Computed values

NiSi in Pnma, As-F complex (substitutional As and off-center substitutional F on two Si sites), MnP-type structure, 96-site supercell, pair separation 3.22 Å (ideal site separation 3.80 Å), 2 shared host neighbours, F coordinated by 3 Ni
functional: r2SCAN
d_min(F-Ni): 2.01 Å
displacement of F from the ideal lattice site: 0.63 Å